Calculated properties

We ran DFT (PBE) on orthorhombic Fe5Ni (space group Cmmm) and found that its net spin moment is 2.3 μB/atom.